Simulation summary

compound	symmetry	system	method	remark	result
ordered Hf0.5Ti1.5Cu	P4mm	neutral copper vacancy defect (13-fold site), vs. pure elements, 24 atoms/cell	PBEsol	-	E_f 1.36 eV
Ga2MnMo3C2 (11-20)	P3m1	7.5 Å thick	r2SCAN	-	mean nearest-neighbour (NN) spacing 2.180 Å; geometric slab thickness excluding atomic radii 6.314 Å; separation of the closest pair of atoms 1.949 Å
Cr4Mo3	I4/mmm	-	LDA	doubtful: it includes the strain energy of another functional's geometry	enthalpy of formation 0.12 eV atom⁻¹
SrMgAgAl2	Imm2	(010) surface, 4.5 Å film	AM05	-	workfunction 2.37 eV
Al2TeSe4	I4/m	-	PBEsol+D3(BJ)	-	enthalpy of formation -0.58 eV atom⁻¹
Pb3MgS3Se (0 1 0)	Cm	10.2 Å thick	HSE06	-	mean nearest-neighbour (NN) spacing 2.631 Å; geometric slab thickness excluding atomic radii 8.414 Å; separation of the closest pair of atoms 2.401 Å
Zr2Al4C5	R-3m	chlorine atom occupying a carbon lattice site (next to 3 Al and 3 Zr), 1 of 20 replaced	AM05	doubtful: it includes the strain energy of another functional's geometry	substitution energy -0.19 eV
WTaO4	Pmn21	-	LDA	-	D(E) averaged from about 0.4 eV below to about 0.4 eV above E_F 0.371 states/eV per atom
Pd3AsSe	C2/m	(001) surface, 19.2 Å film	HSE06	-	calculated E_g 0.00 eV
MgZnGaAl2	I4mm	Hg substituting for Al, 1 in 10	r²SCAN+SOC	-	D(E) averaged from about 0.4 eV below to about 0.4 eV above E_F 0.221 states/eV per atom
CoMgAs	Pnma	-	r²SCAN+rVV10	-	D(E) averaged from about 0.4 eV below to about 0.4 eV above E_F 0.580 states/eV per atom
SnMgGe2O7	C2	-	r²SCAN+D3(BJ)-ATM	-	enthalpy of formation -2.07 eV atom⁻¹